amorphous In-Ga-Zn oxide (In:Ga:Zn = 3:1:1), In atom (bonded to 5 O; 3.52 Å from the defect) at interstitial H (charge -1; as a hydroxyl; nearest metals Ga at 2.5 Å, In at 2.6 Å, In at 2.6 Å, Ga at 2.6 Å and In at 3.1 Å) / LAK on r²SCAN geometries (remark: such values missed their lab check, which had only other elements; a learned potential made the glass; metals trap two of the electrons, and in HSE06 such forms are almost never as stable as charge +1) / quadrupole coupling C_Q of ¹¹⁵In: 234 MHz
α-cristobalite SiO2(101) with 4.9 NH2 per nm², etch step (*O)SiF3 + HCl(g) → *OH + SiClF3(g) (HCl breaking the last Si-O back bond; once the site has reacted with 2 HF), 1.63 nm² cell / HSE06-D3(BJ)//r²SCAN+rVV10 (remark: r2SCAN+rVV10 missed its lab check on barriers; a higher saddle may lie on the way; a proton is already shared or passed in the adsorbed state; the surface is metastable, as it has a lower form) / activation barrier (from the adsorbed state): 1.85 eV
Zn₀.₆₇Mg₀.₃₃O:Si with compensating cation vacancies, layered hexagonal with the layers fixed flat, cation-site fractions 4.17% Si and 4.17% vacant, stress-free, Zn₂₈Mg₁₆Si₂O₄₈ SQS supercell, one configuration / r²SCAN+rVV10 / effective coordination number of O: 4.2 / mean bond length of O: 1.987 Å
clean Ge(111)-(2×2) adatom reconstruction, reaction H2Se(g) → SeH* + H* (dissociative adsorption; SeH goes to the Ge adatom and H to the Ge rest atom) at an adatom and the nearest rest atom (bare Ge and bare Ge), 1.66 nm² surface cell / transition-state theory on HSE06-D3(BJ)//r²SCAN+rVV10 (remark: r2SCAN+rVV10 missed its lab check on barriers) / log10 of the rate of crossing the barrier in s⁻¹ (from the gas at 1 Torr, per free site, 300 °C): 4.6 / log10 of the rate of crossing the barrier in s⁻¹ (from the gas at 1 Torr, per free site, 400 °C): 4.2 / log10 of the rate of crossing the barrier in s⁻¹ (from the gas at 1 Torr, per free site, 500 °C): 3.9 / log10 of the rate constant of crossing the barrier in s⁻¹ (from the adsorbed state, 300 °C): 10.2 / log10 of the rate constant of crossing the barrier in s⁻¹ (from the adsorbed state, 400 °C): 10.3 / log10 of the rate constant of crossing the barrier in s⁻¹ (from the adsorbed state, 500 °C): 10.3
TiZrPb₂O₆ (R3m, No. 160), Rh dopant on a Pb site, at the 3a Wyckoff position with 9 O nearest neighbours, average distance 2.77 Å / r²SCAN (remark: the spin is unsure) / local moment on the Rh atom (charge +2, in its PAW sphere): 0.62 μB / local moment on the Rh atom (charge 0, in its PAW sphere): 0.70 μB
the aqueous equilibrium [Zr(OH)2(H2O)6]²⁺ + C2H4O2 ⇌ [Zr(C2H3O2)(OH)(H2O)5]²⁺ + 2 H2O, ligand, in any protonation state: acetate / PBE0-D3(BJ)/SMD//B3LYP-D4 with no outer waters (remark: not checked against measurements, and ωB97M-V/SMD's mean absolute error on binding constants is 9.3 log units) / log10 of the equilibrium constant at 25 °C: 5.1
ligand-exchange pathway from MoF₅ + SiH₂Cl₂ to MoHF₄ + SiHCl₂F in the gas phase / ωB97M-V//ωB97X-D3(BJ) (ωB97X-V for some structures) (remark: not checked against measurements) / activation enthalpy at 298 K (from separated reactants, doublet path): 34.2 kJ/mol
Al8SbAs7 (F-43m), Br on As's site, an ordered alloy, on the 24g site with 4 Al neighbours at a mean 2.47 Å, with the pure elements as reservoirs / r²SCAN with HSE06 band edges (remark: not checked against measurements) / formation energy with Fermi level in mid gap: 1.26 eV / most stable charge with Fermi level in mid gap: 2 e
interstitial carbon close to the interface of SiO₂ with the (11̄00) face of 4H-SiC, 0.6 Å deep in a-SiO₂ from interface 2, 1 O + 1 Si bonded in charge state +2, 3 Si bonded in charge state -2 / TASK (remark: one site in one model; one charge is only metastable; includes a wider rearrangement of the stack; the same calculation in HSE06 missed its lab check) / transition level above valence band of 4H-SiC (0/-1): 3.13 eV
amorphous In-Ga-Zn oxide (In:Ga:Zn = 3:2:1), O atom (bonded to 1 In, 1 Ga and 1 Zn; 1.67 Å from the defect) at interstitial H (charge +1; as a hydroxyl; nearest metals Ga at 2.2 Å, Ga at 2.4 Å, Zn at 2.5 Å, In at 3.0 Å and In at 3.0 Å) / HSE06 on r²SCAN geometries (remark: such values missed their lab check; a learned potential made the glass) / quadrupole coupling C_Q of ¹⁷O: -3.73 MHz
cubic Y2O3 (Ia-3), N on O's site next to Si on Y's site, charge +3, spin 1/2, on the Y site with 6 O at a mean 2.28 Å, about C1 symmetry, nucleus: O with 3 Y at 2.17 to 2.19 Å, 2.99 Å from the atom with the most spin / DD-PBE0 on HSE06 geometries / isotropic ¹⁷O hyperfine coupling a: -6.39 MHz / axial ¹⁷O hyperfine coupling b (A∥ = a + 2b): -4.00 MHz / quadrupole coupling eQVzz/h of ¹⁷O: 0.99 MHz / net spin on the atom (in its Voronoi cell): 0.023 electrons
SiO₂ on (001) silicon, O atom (bonded to 2 Si at 1.63 Å with an angle of 129°; 2.8 Å from the defect's centre; 2.1 Å into the amorphous SiO2 from the interface) at an O dangling bond (backed by one Si) with added OH (charge 0; 3.0 Å into the amorphous SiO2 from the interface) in a stack / r²SCAN ΔSCF on HSE06 geometries (remark: atoms' shifts narrowly missed their lab check; one small model of the interface) / core-level O 1s binding-energy shift (relative to the same atom without the defect): -0.21 eV
Ag interstitial in carbon-doped oxide (SiCOH) with CH3:Si = 2:3, mean over the most stable site of each cell / r²SCAN+rVV10 on r²SCAN geometries (remark: not checked against measurements; the glass is a bond-switching model; inside a band) / transition level above valence band (+2/+1): -0.99 eV
F-43m phase of SiGe with V-for-Si substitution at 6.25% of the Si positions (doping level 1.5×10²¹ cm⁻³), ordered alloy, neutral dopants in a periodic supercell, undoped r2SCAN lattice parameters, without SOC / r²SCAN (remark: not checked against measurements) / shift on doping of the lowest level into which the conduction band edge splits (majority spin): 0.073 eV / spectral weight of the lowest level into which the conduction band edge splits (majority spin): 62 % / shift on doping of the second-lowest level into which the conduction band edge splits (majority spin): 0.567 eV / spectral weight of the second-lowest level into which the conduction band edge splits (majority spin): 24 %
vacancy on the Si site near the interface of the HfO₂/SiO₂ layers on Si(110), 6.5 Å into the Si from interface 4, the lower (110) face of Si against SiO2, at a site bonded to 4 Si / TASK (remark: one site in one model; one charge is only metastable; a nearby site is lower; a lower state of another sort isn't counted; the same calculation in HSE06 missed its lab check) / transition level above valence band of Si (+2/+1): -0.47 eV / transition level above valence band of Si (+1/0): -0.21 eV
initially bare Rh(100), after adsorbing 10.5 I per nm², 1.15 nm² cell / r²SCAN+rVV10 (remark: a rebuilt layer, which a real surface needn't reach; its electronic state is in doubt; r2SCAN+rVV10's magnetism here may be an artefact) / mean Bader charge before the modification (lifted surface Rh bonded to 5 I of the added atoms): -0.04 e / mean Bader charge after the modification (lifted surface Rh bonded to 5 I of the added atoms): 0.25 e